First-principles data

revTPSS gives ZrSnPtS6 in P3m1 (+1% biaxial strain in the (0001) plane, other dimensions held) a direction-averaged hole mass m$_h$ (harmonic mean) of 2.269 m0.
WC gives FeRh$_2$Al$_3$ in P4/mmm ([100], [001] shear strain component = +5.4%) an average DOS within approximately ±0.2 eV of the Fermi level of 0.516 states/eV per atom.
r2SCAN meta-GGA gives Mn$_2$Pt$_3$Au$_3$ in Pmmm a volume per atom of 16 Å³ per atom.
r²SCAN+D3(BJ) gives C$_{13}$H$_{10}$N$_4$S$_5$ in C2 a volume per atom of 12 Å³ per atom.
HSE06 hybrid DFT predicts that Zr$_7$AlN$_2$ in Fm-3m has an average DOS within approximately ±0.2 eV of the Fermi level of 0.739 states/eV per atom, a G$_{VRH}$ of 57.71 GPa, a VRH Young's modulus of 153.4 GPa, an elastic constant C$_{11}$ of 228.1 GPa, an elastic constant C$_{12}$ of 109.6 GPa and an elastic constant C$_{44}$ of 56.71 GPa.
DFT (PBEsol) predicts that FeNi$_5$Pt in Imm2 has an average DOS within approximately ±0.2 eV of the Fermi level of 1.320 states/eV per atom, a spin polarization around the Fermi energy of -70.01 % and a maximum local spin moment of 2.731 Bohr magnetons.
HSE06+D3 predicts that SiSSe in P2$_1$/c (uniaxial ε_[001] = +2%, ε$_⊥$ = 0) has a computed E$_g$^dir of 3.946 eV, a median of the optical transition energies of 7.780 eV, a strain-induced change in total energy of 1.627 meV per atom and a uniaxial stress (tension positive) of 1.048 GPa.
PET-MAD-S 1.6 (machine-learned potential) predicts that Y$_5$Ti$_3$N$_8$ in R-3m has a B$_0$ of 184 GPa.